First-principles data

At the r2SCAN level, an H atom (of a hydroxyl; nearest O at 0.979 and 2.11 Å; its O has Zn at 2.04 Å (which has 4 O), Zn at 2.08 Å (4 O), Ga at 2.17 Å (3 O)) at interstitial H (charge -1; as a hydroxyl; nearest metals Zn at 2.4 Å, Zn at 2.5 Å, Ga at 2.5 Å, Zn at 2.9 Å and Zn at 3.1 Å) in amorphous InGaZnO4 (cooled at 270 K/ps) (remark: such values missed their lab check, which had only other elements; a learned potential made the glass; metals trap two of the electrons, and in HSE06 such forms are almost never as stable as charge +1) shows a ²H QCC (C_Q) of 0.254 MHz and an asymmetry η<sub>Q</sub> of the quadrupole coupling tensor of 0.06.